Pt(MeCp)Me3 adsorbed on bare wurtzite ZnO(10-10), coverage 0.75 × 10¹⁴ cm⁻², molecular state by r²SCAN+rVV10 (remark: partly dissociated, with a bond stretched by over 18%) -> shortest adsorbate–surface Pt–O distance 2.29 angstrom, shortest adsorbate–surface C–Zn distance 2.14 angstrom, largest Δd(Pt-C) on adsorption 1.338 angstrom, maximum change in C–C bond length upon adsorption -0.016 angstrom, largest Δd(C-H) on adsorption 0.013 angstrom